With HSE06 ΔSCF on r²SCAN+rVV10 geometries, we obtain for a surface Cu atom (bonded to O; 2.8 Å below the adsorbate-free surface's top heavy atom; one of 4 alike) beside reacted AlMe2Cl (split into CH3AlCl (on Cu and O) and CH3O (with O from the slab, with no bond to the surface)) on bare (111) face of Cu₂O (coverage = 0.81/nm2) (remark: its lab check passed, but had no case like this; another termination may be more stable; the surface is metastable, as it has a lower form; other products may be lower; less sure for a transition metal in a compound) a Cu 2p3/2 binding energy shift relative to the substrate peak of 0.21 eV.